Calculated properties

Formula	Space group	Method	Volume [Å³/atom]
SiSb₃	No. 166	DFT (r2SCAN)	29
Bi₂ZnTi₆	No. 189	SevenNet-0 (machine-learned potential)	19